DFT results

HSEsol predicts that α-tin(II) oxide has a calculated band gap of 0.84 eV. Measurements on SnO (P4/nmm) find a band gap of 0.7 eV (indirect, optical absorption).

hybrid DFT (HSE06) gives CrPSe4 (#12) a calculated band gap of 0.99 eV.